Calculations on an O atom (bonded to 2 In and 1 Ga; 2.50 Å from the defect) at an O vacancy (charge +2; the missing O was bonded to 4 In; nearest metals In at 2.2 Å, In at 2.3 Å, In at 2.3 Å, In at 2.5 Å and In at 3.6 Å) in amorphous In-Ga oxide (In:Ga = 2:1) with LAK on r²SCAN geometries (remark: such values missed their lab check; a learned potential made the glass) yield a ¹⁷O NMR quadrupolar coupling parameter C_Q of 4.30 MHz.
With r²SCAN, we obtain for an O atom (bonded to 3 In and 1 Zn; 2.94 Å from the defect) at an O vacancy holding one H (charge -1; as H on metal; the missing O was bonded to 1 In and 3 Zn; nearest metals Zn at 1.7 Å, Zn at 1.9 Å, In at 2.0 Å, Zn at 2.1 Å and Zn at 3.3 Å) in a-In–Ga–Zn–O with cation ratio In:Ga:Zn = 3:1:2 (remark: such values missed their lab check; a learned potential made the glass; it may ionize in a larger cell; metals trap two of the electrons, and in HSE06 such forms are almost never as stable as charge +1) a ¹⁷O NMR quadrupolar coupling parameter C_Q of 2.51 MHz and a η (EFG) of 0.40.
Calculations on an O atom (bonded to 4 In at 2.20 to 2.23 Å) in a-In–Ga–Zn–O with cation ratio In:Ga:Zn = 3:2:1 (quenched, defect-free, sample ID 8) with LAK on r²SCAN geometries (remark: such values missed their lab check; a learned potential made the glass) yield a ¹⁷O NMR quadrupolar coupling parameter C_Q of -1.79 MHz.
Calculations on an O atom (bonded to 2 Ga and 2 Zn; 2.59 Å from the defect) at an O vacancy holding one H (charge -1; as H on metal; the missing O was bonded to 1 Ga and 3 Zn; nearest metals Ga at 1.6 Å, Zn at 1.8 Å, Zn at 2.1 Å, Zn at 2.7 Å and Ga at 3.2 Å) in amorphous Ga-Zn-O with Ga:Zn = 1:5 with HSE06 on r²SCAN geometries (remark: such values missed their lab check; a learned potential made the glass; metals trap two of the electrons, and in HSE06 such forms are almost never as stable as charge +1; the sign means little, as η is near 1) yield a ¹⁷O NMR quadrupolar coupling parameter C_Q of 2.51 MHz.
With r²SCAN with semicore states, we obtain for an O atom (bonded to 3 In and 1 Zn at 1.96 to 2.18 Å) in a-In–Ga–Zn–O with cation ratio In:Ga:Zn = 3:1:1 (quenched, defect-free, sample ID 7) (remark: such values missed their lab check; a learned potential made the glass) a ¹⁷O NMR quadrupolar coupling parameter C_Q of 1.44 MHz.
Calculations on an O atom (bonded to 3 Ga; 3.69 Å from the defect) at interstitial H (charge -1; as a hydroxyl; nearest metals Ga at 2.5 Å, Ga at 2.5 Å, Ga at 2.6 Å, Ga at 2.6 Å and Ga at 3.0 Å) in amorphous In-Ga-O with In:Ga = 1:5 with HSE06 on r²SCAN geometries (remark: such values missed their lab check; a learned potential made the glass; metals trap two of the electrons, and in HSE06 such forms are almost never as stable as charge +1) yield a ¹⁷O NMR quadrupolar coupling parameter C_Q of 6.13 MHz.
With HSE06 on r²SCAN geometries, we obtain for an O atom (bonded to 2 Ga and 1 Zn; 3.28 Å from the defect) at an O vacancy (charge +2; the missing O was bonded to 1 Ga and 3 Zn; nearest metals Zn at 2.3 Å, Zn at 2.4 Å, Zn at 2.7 Å, Ga at 3.0 Å and Ga at 3.5 Å) in amorphous Ga-Zn-O with Ga:Zn = 1:2 (remark: such values missed their lab check; a learned potential made the glass) a ¹⁷O NMR quadrupolar coupling parameter C_Q of 4.86 MHz.
With HSE06 on r²SCAN geometries, we obtain for an O atom (of a hydroxyl; neighbours In at 2.20 Å (which has 5 O), In at 2.32 Å (6 O), In at 2.41 Å (6 O); H at 1.027 Å; 1.03 Å from the defect) at an O vacancy holding two H (charge +2; as one H on metal and a hydroxyl; the missing O was bonded to 2 In and 2 Zn; nearest metals Zn at 2.2 Å, In at 2.2 Å, Zn at 2.3 Å, In at 2.6 Å and In at 2.9 Å) in amorphous In-Zn oxide (In:Zn = 2:1) (remark: such values missed their lab check; a learned potential made the glass; includes a lasting rearrangement of the glass; the sign means little, as η is near 1) a ¹⁷O NMR quadrupolar coupling parameter C_Q of 3.31 MHz and a η (EFG) of 0.67.
Calculations on an O atom (neighbours In at 2.05 Å (which has 5 O), In at 2.09 Å (6 O), In at 2.19 Å (6 O); 2.94 Å from the defect) at an O vacancy (charge 0; the missing O was bonded to 1 In, 2 Ga and 1 Zn; nearest metals Ga at 1.6 Å, Ga at 1.6 Å, In at 2.2 Å, Zn at 2.4 Å and In at 3.7 Å) in a-In–Ga–Zn–O with cation ratio In:Ga:Zn = 2:1:1 with LAK on r²SCAN geometries (remark: such values missed their lab check; a learned potential made the glass) yield a ¹⁷O NMR quadrupolar coupling parameter C_Q of 3.33 MHz and a η (EFG) of 0.78.
Calculations on an O atom (bonded to 2 Ga at 1.79 to 1.80 Å) in a-In–Ga–Zn–O with cation ratio In:Ga:Zn = 1:1:2 (quenched, defect-free, sample ID 7) with r²SCAN with semicore states (remark: such values missed their lab check; a learned potential made the glass; the sign means little, as η is near 1) yield a ¹⁷O NMR quadrupolar coupling parameter C_Q of 4.49 MHz.
Calculations on an O atom (bonded to 1 In and 2 Ga; to 1 In and 3 Ga without the defect; 1.79 Å from the defect) at an O vacancy (charge +2; the missing O was bonded to 3 Ga; nearest metals Ga at 1.8 Å, Ga at 2.1 Å, Ga at 2.8 Å, In at 3.1 Å and Ga at 3.5 Å) in amorphous In-Ga-O with In:Ga = 1:2 with LAK on r²SCAN geometries (remark: such values missed their lab check; a learned potential made the glass) yield a ¹⁷O NMR quadrupolar coupling parameter C_Q of 4.21 MHz.
Calculations on an O atom (bonded to 2 In and 1 Ga; 3.69 Å from the defect) at an O vacancy holding one H (charge -1; as H on metal; the missing O was bonded to 2 In and 2 Ga; nearest metals Ga at 1.8 Å, In at 2.3 Å, In at 2.6 Å, Ga at 3.4 Å and Ga at 3.5 Å) in amorphous In-Ga-O with In:Ga = 3:1 with LAK on r²SCAN geometries (remark: such values missed their lab check; a learned potential made the glass; the structure isn't a minimum in HSE06; it may ionize in a larger cell; metals trap two of the electrons, and in HSE06 such forms are almost never as stable as charge +1; includes a lasting rearrangement of the glass) yield a ¹⁷O NMR quadrupolar coupling parameter C_Q of 5.10 MHz.
Calculations on an O atom (bonded to 2 Ga and 1 Zn; 3.04 Å from the defect) (the lower in coupling of 2 such) at an O vacancy with one H 2.9 Å away (charge -1; as H on metal; the missing O was bonded to 3 Ga; the metals nearest to the vacant site are Ga at 1.5 Å, Ga at 1.6 Å, Ga at 2.1 Å, Ga at 3.1 Å and Ga at 3.5 Å) in amorphous Ga-Zn oxide (Ga:Zn = 5:1) with HSE06 on r²SCAN geometries (remark: such values missed their lab check; a learned potential made the glass; metals trap two of the electrons) yield a ¹⁷O NMR quadrupolar coupling parameter C_Q of 5.72 MHz.
Calculations on an O atom (bonded to 4 In; 2.43 Å from the defect) at an O vacancy (charge +2; the missing O was bonded to 2 In and 2 Zn; nearest metals Zn at 2.4 Å, In at 2.6 Å, Zn at 2.6 Å, In at 2.7 Å and In at 3.3 Å) in a-In–Ga–Zn–O with cation ratio In:Ga:Zn = 5:1:3 with HSE06 on r²SCAN geometries (remark: such values missed their lab check; a learned potential made the glass; includes a lasting rearrangement of the glass) yield a ¹⁷O NMR quadrupolar coupling parameter C_Q of -3.40 MHz.
With LAK on r²SCAN geometries, we obtain for an O atom (bonded to 1 In and 3 Zn; 2.79 Å from the defect) at an O vacancy holding two H (charge 0; as one H on metal and a hydroxyl; the missing O was bonded to 3 In; nearest metals In at 2.0 Å, In at 2.2 Å, In at 2.3 Å, Zn at 3.0 Å and In at 3.2 Å) in non-crystalline InGaZnO₄ (remark: such values missed their lab check; a learned potential made the glass; includes a lasting rearrangement of the glass) a ¹⁷O NMR quadrupolar coupling parameter C_Q of -0.84 MHz.
With r²SCAN with semicore states, we obtain for an O atom (bonded to 1 In, 1 Ga and 1 Zn at 1.80 to 2.10 Å) in a-In–Ga–Zn–O with cation ratio In:Ga:Zn = 2:1:2 (quenched, defect-free, sample ID 6) (remark: such values missed their lab check; a learned potential made the glass) a ¹⁷O NMR quadrupolar coupling parameter C_Q of 4.67 MHz.
With LAK on r²SCAN geometries, we obtain for an O atom (bonded to 2 Ga and 1 Zn; 2.62 Å from the defect) at interstitial H (charge -1; as a hydroxyl; nearest metals Zn at 2.2 Å, Zn at 2.5 Å, Ga at 2.7 Å, Ga at 2.8 Å and Ga at 3.0 Å) in amorphous Ga-Zn oxide (Ga:Zn = 1:1) (remark: such values missed their lab check; a learned potential made the glass; metals trap two of the electrons) a ¹⁷O NMR quadrupolar coupling parameter C_Q of 4.58 MHz.
With LAK on r²SCAN geometries, we obtain for an O atom (bonded to 4 In; 2.85 Å from the defect) at an O vacancy holding one H (charge -1; as H on metal; the missing O was bonded to 2 In, 1 Ga and 1 Zn; nearest metals Zn at 1.9 Å, In at 2.3 Å, In at 2.3 Å, Ga at 2.5 Å and In at 3.4 Å) in a-In–Ga–Zn–O with cation ratio In:Ga:Zn = 1:2:1 (remark: such values missed their lab check; a learned potential made the glass; it may ionize in a larger cell; metals trap two of the electrons, and in HSE06 such forms are almost never as stable as charge +1) a ¹⁷O NMR quadrupolar coupling parameter C_Q of -1.34 MHz.
With LAK on r²SCAN geometries, we obtain for an O atom (bonded to 1 In, 1 Ga and 1 Zn at 1.94 to 2.15 Å) in amorphous In-Ga-Zn oxide (In:Ga:Zn = 2:3:1) (defect-free, quenched sample 5) (remark: such values missed their lab check; a learned potential made the glass) a ¹⁷O NMR quadrupolar coupling parameter C_Q of 3.76 MHz.
With LAK on r²SCAN geometries, we obtain for an O atom (bonded to 2 Ga and 2 Zn; 3.46 Å from the defect) at an O vacancy (charge +2; the missing O was bonded to 2 Ga and 1 Zn; nearest metals Zn at 1.7 Å, Ga at 2.2 Å, Ga at 2.6 Å, Ga at 3.1 Å and Zn at 3.1 Å) in amorphous Ga-Zn-O with Ga:Zn = 2:1 (remark: such values missed their lab check; a learned potential made the glass; includes a lasting rearrangement of the glass) a ¹⁷O NMR quadrupolar coupling parameter C_Q of 1.97 MHz.
Calculations on an O atom (neighbours Ga at 1.89 Å (which has 5 O), In at 2.15 Å (5 O), In at 2.16 Å (6 O); 2.78 Å from the defect) at interstitial H (charge -1; as H on metal; nearest metals Zn at 1.9 Å, In at 1.9 Å, Zn at 2.1 Å, Zn at 2.2 Å and In at 3.4 Å) in a-In–Ga–Zn–O with cation ratio In:Ga:Zn = 2:1:3 with LAK on r²SCAN geometries (remark: such values missed their lab check; a learned potential made the glass; usually not the lowest form at this charge; includes a lasting rearrangement of the glass) yield a ¹⁷O NMR quadrupolar coupling parameter C_Q of -3.49 MHz and a η (EFG) of 0.34.
Calculations on an O atom (bonded to 4 In at 2.05 to 2.32 Å) in amorphous In-Zn-O with In:Zn = 5:1 (quenched, defect-free, sample ID 4) with r²SCAN with semicore states (remark: such values missed their lab check; a learned potential made the glass) yield a ¹⁷O NMR quadrupolar coupling parameter C_Q of -2.83 MHz.
Calculations on an O atom (bonded to 4 In at 2.09 to 2.32 Å) in non-crystalline In₂O₃ (quenched, defect-free, sample ID 6) with LAK on r²SCAN geometries (remark: such values missed their lab check; a learned potential made the glass) yield a ¹⁷O NMR quadrupolar coupling parameter C_Q of 4.76 MHz.
Calculations on an O atom (bonded to 1 In, 1 Ga and 1 Zn; 2.78 Å from the defect) at an O vacancy holding one H (charge -1; as H on metal; the missing O was bonded to 1 In, 1 Ga and 2 Zn; nearest metals Ga at 1.5 Å, Zn at 1.9 Å, In at 2.0 Å, Zn at 2.7 Å and Zn at 2.8 Å) in a-In–Ga–Zn–O with cation ratio In:Ga:Zn = 5:1:6 with HSE06 on r²SCAN geometries (remark: such values missed their lab check; a learned potential made the glass; it may ionize in a larger cell; metals trap two of the electrons, and in HSE06 such forms are almost never as stable as charge +1) yield a ¹⁷O NMR quadrupolar coupling parameter C_Q of 4.08 MHz.
Calculations on an O atom (bonded to 1 In and 3 Zn at 1.93 to 2.15 Å) in amorphous In-Zn-O with In:Zn = 1:5 (quenched, defect-free, sample ID 3) with LAK on r²SCAN geometries (remark: such values missed their lab check; a learned potential made the glass) yield a ¹⁷O NMR quadrupolar coupling parameter C_Q of 1.46 MHz.
Calculations on an O atom (bonded to 1 In and 2 Ga; to 3 In and 1 Ga without the defect; 2.78 Å from the defect) at an O vacancy with one H 2.8 Å away (charge -1; as H on metal; the missing O was bonded to 3 In; the metals nearest to the vacant site are In at 1.9 Å, In at 2.0 Å, In at 2.5 Å, In at 3.1 Å and In at 3.2 Å) in a-In–Ga–Zn–O with cation ratio In:Ga:Zn = 4:2:3 with r²SCAN (remark: such values missed their lab check; a learned potential made the glass; metals trap two of the electrons, and in HSE06 such forms are almost never as stable as charge +1) yield a ¹⁷O NMR quadrupolar coupling parameter C_Q of 2.86 MHz and a η (EFG) of 0.79.
With HSE06 on r²SCAN geometries, we obtain for an O atom (bonded to 3 In and 1 Ga; 2.99 Å from the defect) at interstitial H (charge -1; as H on metal; nearest metals In at 1.8 Å, Ga at 2.9 Å, Ga at 3.0 Å, Ga at 3.2 Å and Ga at 3.3 Å) in amorphous In-Ga-O with In:Ga = 1:1 (remark: such values missed their lab check; a learned potential made the glass; usually not the lowest form at this charge) a ¹⁷O NMR quadrupolar coupling parameter C_Q of -0.80 MHz.
Calculations on an O atom (bonded to 3 Ga at 1.82 to 2.00 Å) (the highest in coupling of 3 such) in non-crystalline Ga₂O₃ (quenched, defect-free, sample ID 8) with LAK on r²SCAN geometries (remark: such values missed their lab check; a learned potential made the glass) yield a ¹⁷O NMR quadrupolar coupling parameter C_Q of 4.91 MHz.
Calculations on an O atom (neighbours Ga at 1.90 Å (which has 4 O), Zn at 1.97 Å (4 O), Zn at 1.98 Å (4 O), Zn at 2.06 Å (3 O); 2.71 Å from the defect) at an O vacancy holding one H (charge +1; as H on metal; the missing O was bonded to 4 Zn; nearest metals Zn at 2.0 Å, Zn at 2.0 Å, Zn at 2.9 Å, Zn at 2.9 Å and Zn at 3.3 Å) in a-In–Ga–Zn–O with cation ratio In:Ga:Zn = 1:3:6 with LAK on r²SCAN geometries (remark: such values missed their lab check; a learned potential made the glass) yield a ¹⁷O NMR quadrupolar coupling parameter C_Q of -2.64 MHz and a η (EFG) of 0.71.
Calculations on an O atom (bonded to 2 Ga and 1 Zn at 1.83 to 1.99 Å) in a-In–Ga–Zn–O with cation ratio In:Ga:Zn = 1:4:1 (quenched, defect-free, sample ID 3) with LAK on r²SCAN geometries (remark: such values missed their lab check; a learned potential made the glass) yield a ¹⁷O NMR quadrupolar coupling parameter C_Q of 5.40 MHz.
Calculations on an O atom (bonded to 3 In and 1 Zn at 1.98 to 2.22 Å) in a-In–Ga–Zn–O with cation ratio In:Ga:Zn = 10:1:1 (quenched, defect-free, sample ID 7) with LAK on r²SCAN geometries (remark: such values missed their lab check; a learned potential made the glass) yield a ¹⁷O NMR quadrupolar coupling parameter C_Q of 0.93 MHz.
Calculations on an O atom (bonded to 1 In and 2 Zn at 1.93 to 2.05 Å) in amorphous In-Zn oxide (In:Zn = 1:1) (defect-free, quenched sample 6) with LAK on r²SCAN geometries (remark: such values missed their lab check; a learned potential made the glass) yield a ¹⁷O NMR quadrupolar coupling parameter C_Q of -1.93 MHz.